* Pd<sub>4</sub>Au<sub>3</sub> (No. 71): MACE-MPA-0 (machine-learned potential) average volume per atom 16.6 Å³ per atom
* TaPd<sub>2</sub>Zn (No. 123): PET-OMat-S (machine-learned potential) average volume per atom 15.4 Å³ per atom
* Bi<sub>2</sub>S<sub>2</sub>Te (No. 160): PET-OMAD-S+D3(BJ) (machine-learned potential) average volume per atom 26.2 Å³ per atom
* Ba<sub>3</sub>SiS<sub>3</sub>O<sub>2</sub> (No. 35): r²SCAN+D3(BJ) average volume per atom 25.3 Å³ per atom